optB88-vdW//rev-vdW-DF2 predicts that AlFI2 adsorbed on Al-terminated NiAl(100) (remark: the same calculation in rev-vdW-DF2 missed its lab check on binding energies) has a harmonic free energy of adsorption at 10 Pa (200 °C) of -1.71 eV, a harmonic free energy of adsorption at 10 Pa (300 °C) of -1.45 eV and a harmonic free energy of adsorption at 10 Pa (400 °C) of -1.19 eV.
r²SCAN+rVV10//rev-vdW-DF2 predicts that Al(CH3CH(CH2)CH3)2Cl adsorbed on Al/Cu-terminated η2-CuAl(001) (axes b < c < a) (remark: the same calculation in rev-vdW-DF2 missed its lab check on binding energies) has a harmonic free energy of adsorption at 10 Pa (200 °C) of -0.64 eV, a harmonic free energy of adsorption at 10 Pa (300 °C) of -0.34 eV and a harmonic free energy of adsorption at 10 Pa (400 °C) of -0.05 eV.
r²SCAN+rVV10//rev-vdW-DF2 gives c-[C(CH2CH3)CH2CH2CH2CH] adsorbed on Ni2Al3(10-11) with Al termination (remark: the same calculation in rev-vdW-DF2 missed its lab check on binding energies) a harmonic free energy of adsorption at 10 Pa (200 °C) of -0.26 eV, a harmonic free energy of adsorption at 10 Pa (300 °C) of 0.02 eV and a harmonic free energy of adsorption at 10 Pa (400 °C) of 0.30 eV.
r²SCAN+rVV10//rev-vdW-DF2 gives CH3CH(CH3)CH3 on Al-terminated D0₂₃-ZrAl3(110) (remark: the same calculation in rev-vdW-DF2 missed its lab check on binding energies) a harmonic free energy of adsorption at 10 Pa (200 °C) of 0.74 eV, a harmonic free energy of adsorption at 10 Pa (300 °C) of 0.95 eV and a harmonic free energy of adsorption at 10 Pa (400 °C) of 1.16 eV.